First-principles data

When Cs2NiO2 in I4/mmm is calculated with r2SCAN+rVV10, the volume is 25.4 Å3/atom. When RuMg2H6 in No. 148 is calculated with an optimally tuned hybrid with spin-orbit coupling, the theoretical VBM–CBM gap is 4.75 eV. We ran DFT-r2SCAN on PtYSi in No. 109 and found that its volume is 20.0 Å3/atom. We ran DFT-HSE06 on HgCu2PbS4 in No. 121 and found that its density ρ is 6.19 g/cm³ and its signed distance to the hull of all other phases (positive above) is 56 meV/atom. We ran DFT-PBEsol on Zn3Ho in No. 62 and found that its mean linear thermal expansion coefficient at 300 K (full QHA, PBEsol) is 17.3 ppm/K and its absolute ratio of negative- to positive-Grüneisen mode contributions to thermal expansion at 300 K (PBEsol) is 0.0 %. When rubidium phosphate (Rb3PO4) in No. 198 is calculated with DFT-r2SCAN, the ΔEf is -2.34 eV per atom. We ran DFT-HSE06 on TaKSe2 in No. 194 and found that its total magnetic moment per atom is 0.00 μ_B/atom. We ran DFT-HSE06 on davemaoite (calcium metasilicate) in No. 221 and found that its theoretical min. direct gap is 6.98 eV, its density ρ is 4.25 g/cm³ and its signed distance to the hull of all other phases (positive above) is 226 meV/atom. Measurements on it find a density of 4.25 g/cm³ (perovskite).